DFT results

With PET-OMat-S (machine-learned potential), we obtain for CoPt2NiAl4 (I4mm) a frequency of the lowest Γ-point optical mode (negative values denote imaginary frequencies) of 85.43 cm-1.